Calculated properties

## KLiRhF6 (space group P312)
PBEsol results
K0: 28 GPa

## RbF2 (space group I4/mmm)
PBEsol results
K0: 22 GPa

## CsRbPtBi2 (space group Cmcm)
PET-OMat-S (machine-learned potential) results
K0: 14 GPa

## SrGeF (space group R-3m)
PBEsol results
K0: 60 GPa

## BeHg3TeS3 (space group Amm2)
PBEsol results
K0: 59 GPa

## AuAsO4 (space group I-4)
MACE-MPA-0 (machine-learned potential) results
K0: 36 GPa

## BaPb4Te4S (space group Immm)
PET-OMat-S (machine-learned potential) results
K0: 37 GPa

## CuC2N3 (space group Cmcm)
MACE-MPA-0+D3(BJ) (machine-learned potential) results
K0: 33 GPa

## Ti4Co (space group I4/m)
PBEsol results
K0: 138 GPa

## LiAuHg4In2S8 (space group Pm)
MACE-MPA-0 (machine-learned potential) results
K0: 30 GPa

## MgAu8Ga2 (space group C2/m)
PET-OMat-S (machine-learned potential) results
K0: 102 GPa

## NbSe (space group P-6m2)
SevenNet-l3i5 (machine-learned potential) results
K0: 137 GPa

## Ru2Pd2SbAs (space group P-4m2)
PET-OMAD-S (machine-learned potential) results
K0: 175 GPa

## YSc2InC (space group P4/mmm)
r²SCAN results
K0: 96 GPa

## BaMgZn2 (space group R-3m)
HSE06 results
K0: 30 GPa

## In5Ga2P6As (space group Cm)
MACE-MPA-0 (machine-learned potential) results
K0: 68 GPa

## Sr6SeTe5 (space group C2/m)
PET-MAD-S 1.6+D3(BJ) (machine-learned potential) results
K0: 38 GPa

## Be3HgTe4 (space group P-43m)
r²SCAN results
K0: 54 GPa

## Y4InSe2S (space group I4/mmm)
r²SCAN results
K0: 74 GPa

## Ta2RuNi5 (space group Cmmm)
SevenNet-l3i5 (machine-learned potential) results
K0: 221 GPa

## Ca3Zn11 (space group Immm)
r²SCAN results
K0: 63 GPa

## VB (space group Pnma)
r²SCAN results
K0: 287 GPa

## Ba3SrPt3 (space group R-3)
PBEsol results
K0: 35 GPa

## LaUAs2 (space group P4/mmm)
SevenNet-0 (machine-learned potential) results
K0: 67 GPa